Calculated properties

Task: estimate the r2SCAN meta-GGA result for monoclinic RbAsF4 [#5].
Answer: static dielectric constant ε_0 6.0

Task: estimate the DFT (PBEsol) result for NaInSeTe [I212121].
Answer: static dielectric constant ε_0 9.5

Q: What does DFT (PBEsol) give for orthorhombic Li2MgI4 [#65] (on the lattice of Li2CdI4)?
A: The static dielectric constant ε_0 is 11.2.

Q: What does DFT (PBEsol) give for CaC4O4 [I41/amd]?
A: The static dielectric constant ε_0 is 8.0.

Q: What does DFT (PBEsol) give for tetragonal Cs2GeF2Cl4 [#139] (at 1 GPa)?
A: The static dielectric constant ε_0 is 6.0.

Q: What does r2SCAN meta-GGA give for CaSiN2 [I-42d] (at 15 GPa)?
A: The static dielectric constant ε_0 is 11.6.

Q: What does r2SCAN meta-GGA give for tetragonal ordered AlP0.4As0.6 [#119] (+2% biaxial strain in the (110) plane)?
A: The static dielectric constant ε_0 is 10.1.

Q: What does DFT (PBEsol) give for rhombohedral MgZn4SeTe4 [#160] (remark: doubtful)?
A: The static dielectric constant ε_0 is 10.9.

Q: What does r2SCAN meta-GGA give for orthorhombic CsCuS [#63] (+1.2% uniaxial strain along [010])?
A: The static dielectric constant ε_0 is 7.2.

Task: estimate the r2SCAN+D4 result for tetragonal CsCaP [#129] (+1% biaxial strain in the (001) plane).
Answer: static dielectric constant ε_0 11.7

Q: What does r2SCAN meta-GGA give for monoclinic MgNb2S6 [#12] (on the lattice of MgV2S6)?
A: The static dielectric constant ε_0 is 14.8.

Task: estimate the DFT (PBEsol) result for orthorhombic Rb2TeS2 [#36] (+3% biaxial strain in the (001) plane) (remark: doubtful).
Answer: static dielectric constant ε_0 11.6